Simulation summary

Within GW (G0W0 from HSE06), Y2In2GaN5 [R-3m, rhombohedral] (-2.25% biaxial (10-10) strain at constant perpendicular cell length) is found to have a calculated lowest direct bandgap of 2.758 eV.

AlBN2 [P3m1, trigonal] (-0.5% isotropic strain within the (0001) plane) was studied in HSE, where its calculated lowest direct bandgap equals 6.634 eV.

Within HSE03, CaGa2SiN4 [I-42m] (at 12 GPa) is found to have a calculated lowest direct bandgap of 3.420 eV.

In5PAs4 [R3m] was studied in mTASK, where its calculated lowest direct bandgap equals 0.771 eV.